Calculated properties

LaAu5Ga2Sn (P4/mmm), Cu substituting for Ga, 1 in 8 by HSE06 → substitution energy E_sub 0.79 eV
1T-TiS₂, Sn atom occupying a Ti lattice site, 1 out of 9 by optB86b-vdW (remark: doubtful: it includes the strain energy of another functional's geometry) → substitution energy E_sub 3.61 eV
BiAs2S4 (P1), Ge substituting for Bi (site 1 of 2), 1 in 4 by SCAN+rVV10 (remark: doubtful: it includes the strain energy of another functional's geometry) → substitution energy E_sub 0.43 eV
HfGeSi₂O₈ (Cmm2), S atom occupying an O lattice site (next to 1 Ge, 1 Hf and 1 Si), 1 out of 16 by r2SCAN+D3(BJ) → substitution energy E_sub 4.50 eV
Cu₂HgSiSe₂Te₂ (C2), As atom occupying a Se lattice site, 1 out of 8 by r2SCAN → substitution energy E_sub 0.86 eV
SrP3 (C2/m), Sn substituting for P (site 2 of 4), 1 in 24 by LDA (remark: doubtful: it includes the strain energy of another functional's geometry) → substitution energy E_sub 0.72 eV
SnGeSi6 (P3m1), Al substituting for Ge, 1 in 4 by PET-MAD-S 1.6 (machine-learned potential) → substitution energy E_sub 0.56 eV
Ca₂RhPt₃Si₄ (calcium rhodium platinum silicide) (C222), Zn atom occupying a Si lattice site (site 3 of 3), 1 out of 12 by PBEsol → substitution energy E_sub 1.15 eV
AlBNP (Pmc21), Ge substituting for B, 1 in 8 by LDA (remark: doubtful: it includes the strain energy of another functional's geometry) → substitution energy E_sub 2.06 eV
ordered Sc₀.₃₇₅In₀.₂₅Al₀.₃₇₅N (P2/m), Si atom occupying an Al lattice site (site 1 of 2), 1 out of 6 by PBEsol → substitution energy E_sub 1.99 eV
TaSi2 (P3212), Mo substituting for Ta, 1 in 9 by SevenNet-l3i5 (machine-learned potential) → substitution energy E_sub 0.04 eV
hcp Ni (P63/mmc), Pd substituting for Ni, 1 in 36 by r2SCAN+rVV10 (remark: doubtful: it includes the strain energy of another functional's geometry) → substitution energy E_sub 0.28 eV
Ti2Mo3Si4 (P21/c), As substituting for Si (next to 4 Mo, 1 Si and 4 Ti), 1 in 16 by r2SCAN → substitution energy E_sub 0.55 eV
chalcopyrite CdGeAs₂, Y atom occupying a Cd lattice site, 1 out of 10 by r2SCAN → substitution energy E_sub -0.81 eV
VTe2 (P-3m1), Mn substituting for V, 1 in 9 by rVV10 → substitution energy E_sub -0.07 eV
intermetallic Ba₂AgGa₃ (Fmmm), Rb atom occupying a Ba lattice site (next to 2 Ag and 10 Ga), 1 out of 8 by PET-MAD-S 1.6 (machine-learned potential) → substitution energy E_sub 1.60 eV
ordered Ga₀.₇₅Al₀.₂₅N (Fmm2), Sn atom occupying an Al lattice site, 1 out of 4 by HSE06 → substitution energy E_sub 5.50 eV
D019 Mn₃Ga, Hf atom occupying a Mn lattice site, 1 out of 18 by PBEsol (remark: not the ground state) → substitution energy E_sub -0.11 eV
Fe4PtNi3 (P4/mmm), Mn substituting for Ni (site 1 of 3), 1 in 12 by r2SCAN+rVV10 → substitution energy E_sub 0.64 eV
La₂PtGe₃ (lanthanum platinum germanide) (Pmm2), Ca atom occupying a La lattice site (next to 8 Ge and 4 Pt), 1 out of 8 by HSE06 → substitution energy E_sub 0.96 eV
CaLa₅S₈ (calcium lanthanum sulfide) (I4̄), Gd atom occupying a La lattice site (site 1 of 2), 1 out of 10 by r2SCAN → substitution energy E_sub 0.47 eV
NiSi₂ (nickel silicide) (Fm3̄m), Pb atom occupying a Ni lattice site, 1 out of 16 by MACE-MPA-0 (machine-learned potential) → substitution energy E_sub 5.54 eV
ordered Cd₀.₆₂₅Hg₀.₃₇₅Se₀.₂₅Te₀.₇₅ (Pmm2), Br atom occupying a Te lattice site (site 2 of 4), 1 out of 12 by PET-OMat-S (machine-learned potential) → substitution energy E_sub -0.53 eV
stannite Cu2CdGeSe4 (I-42m), Mg substituting for Cu, 1 in 8 by r2SCAN → substitution energy E_sub -1.24 eV
Zr₂TaSe₆ (zirconium tantalum selenide) (P1̄), As atom occupying a Se lattice site (next to 2 Ta and 1 Zr), 1 out of 24 by SOGGA11 (remark: doubtful: it includes the strain energy of another functional's geometry) → substitution energy E_sub 1.24 eV
L21 MnCo₂Ge, Be atom occupying a Mn lattice site, 1 out of 8 by r2SCAN+rVV10 → substitution energy E_sub 0.99 eV
intermetallic BaMg₈Al₄ (I4/mmm), Au atom occupying a Mg lattice site (10-fold site), 1 out of 32 by r2SCAN+SOC (remark: doubtful: it includes the strain energy of another functional's geometry) → substitution energy E_sub -1.23 eV
LiAlTe2 (I-42d), Zn substituting for Al, 1 in 10 by MACE-MPA-0 (machine-learned potential) → substitution energy E_sub 0.60 eV
InGa3As3Sb (P3m1), Ge substituting for Ga (next to 1 As and 3 Sb), 1 in 12 by PBEsol (remark: doubtful) → substitution energy E_sub 0.81 eV
Pb₃CdS₄ (lead cadmium sulfide) (Imm2), Ag atom occupying a Pb lattice site (5-fold site), 1 out of 9 by r2SCAN+rVV10 → substitution energy E_sub 1.56 eV
intermetallic ScPt₆In (P4/mmm), Cd atom occupying an In lattice site, 1 out of 4 by HSE06 (remark: doubtful: it includes the strain energy of another functional's geometry) → substitution energy E_sub 1.04 eV
MgHgZnS₃ (magnesium mercury zinc sulfide) (C2), Sb atom occupying a Hg lattice site, 1 out of 5 by SevenNet-l3i5+D3(BJ) (machine-learned potential) → substitution energy E_sub 0.97 eV